Calculated properties

| formula | symmetry | theory | result |
|---|---|---|---|
| LaPN2 | C2/c | r²SCAN | hole mass (at 14° from a) 0.99 m_e; hole mass (along b) 1.7 m_e; hole mass (at 14° from the normal to the ab plane) 5.3 m_e |
| K2ZnPd2O6 | C2/m | r²SCAN | hole mass (along b) 3.8 m_e; hole mass (at 2° from the normal to the bc plane) 4.0 m_e; hole mass (at 2° from c) 18 m_e |
| Cd3In2F8 | C2/m | r2SCAN+rVV10 | hole mass (at 4° from [10−1]) 1.6 m_e; hole mass (along b) 2.0 m_e; hole mass (at 23° from the normal to the ab plane) 2.9 m_e |
| Ce(AsO4)Br | C2/m | r²SCAN | hole mass (along c) 0.44 m_e |
| HgP2 | P63/mmc | r2SCAN+rVV10 | hole mass (in the ab plane) 0.29 m_e; hole mass (along c) 0.15 m_e |
| Na2LaAcS4 | P2/m | r2SCAN+rVV10 | hole mass (normal to the bc plane) 1.3 m_e; hole mass (along c) 2.3 m_e; hole mass (along b) 2.3 m_e |
| Ni4Mo4O17(O2) | P1 | r2SCAN+U | hole mass (at 34° from the normal to the ac plane) 23 m_e; hole mass (at 32° from a) 46 m_e |
| Na4Sn2Si3O12 | R-3c | r²SCAN | hole mass (in the ab plane) 1.6 m_e; hole mass (along c) 6.7 m_e |
| Tl4GaBr5 | I4/mmm | r2SCAN+rVV10 | hole mass (in the ab plane) 0.43 m_e; hole mass (along c) 3.3 m_e |
| Na3B6O10Cl | P2_12_12_1 | r²SCAN | hole mass (along c) 38 m_e; hole mass (along a) 42 m_e |
| Rb3CdH5 | I4/mcm | r²SCAN | hole mass (in the ab plane) 1.6 m_e; hole mass (along c) 1.2 m_e |
| TiOI | Pmmn | r2SCAN+U+rVV10 | hole mass (along a) 1.5 m_e; hole mass (along b) 4.7 m_e; hole mass (along c) 16 m_e |